Computed values

| Crystal | System | Theory | Remark | (0/2−) CTL below the CBM [eV] |
|---|---|---|---|---|
| O interstitial in amorphous Ga-Zn-O (Ga:Zn = 2:1) | mean of the values at the individual sites | r2SCAN | a learned potential made the glass; not checked against measurements, and a related check on crystals missed; the RPA puts such levels lower in energy | 1.40 |